[r2SCAN+rVV10] AgK3Se8Sn3 in P4/nbm: shear modulus G = 13 GPa, elastic modulus (E) = 32 GPa
[r2SCAN] (01-11) CCe2N4 surface in P-3m1: ionization potential (IP) = 4.75 eV
[HSE06] MnN3Na3Sr in P-31m: calculated Eg = 0.00 eV
[r2SCAN] BC2CsF8 in P2_1/m: depth of the hole polaron level = 4.25 eV, self-trapping energy EST of a hole = 1.668 eV
[r2SCAN] orthorhombic GeMnN2, O(i) (remark: with a doubt in its output): O–host binding energy for a single guest atom = -0.14 eV
[r2SCAN+rVV10] Bi2CeO4Se in P4/mmm: volume = 16.5 A^3/atom
[r2SCAN] Ba3Ge2N2 in P2_1/m: density = 5.33 g/cm3, energy relative to competing phases = -28 meV atom⁻¹, cohesive energy of the solid = 4.11 eV atom⁻¹, density of states at the Fermi level = 0.20 per eV per atom
[r2SCAN+rVV10] BiP5 in Cmc21: volume = 23.2 A^3/atom